Simulation summary

## Ta4InC2P in P-6m2
LAK results
density of states within about 0.2 eV of the Fermi energy: 0.373 states/eV per atom

## RhIr2 in P-3m1
r2SCAN results
electrical resistivity at 300 K: 5 uOhm cm

## Sc3Si5 in P-62m
MACE-MPA-0 (machine-learned potential) results
compression modulus: 92 GPa

## Li3AgTe in P63/m
SevenNet-l3i5 (machine-learned potential) results
minimum optical phonon frequency ω_min at the Γ point (imaginary modes negative): -72.83 cm-1